Simulation summary

Task: estimate the DFT-r2SCAN result for MgGaAlTe4 in #82.
Answer: shear modulus 17 GPa and Young's modulus 43 GPa